First-principles data

phonons at Γ and the response to a field (r2SCAN) predicts that Rb2SiS3 in C2/m, No. 12 has an ε_static as supplied to AMSET of 6.9 and an effective polar optical phonon energy ħω_po of 19 meV.
phonons at Γ and the response to a field (r2SCAN+rVV10) predicts that SbSiTe3 in R-3, No. 148 (temperature: 300, bands: hse06, carriers: holes, doping: 19) has an ε_static as supplied to AMSET of 33.4 and an effective polar optical phonon energy ħω_po of 17 meV.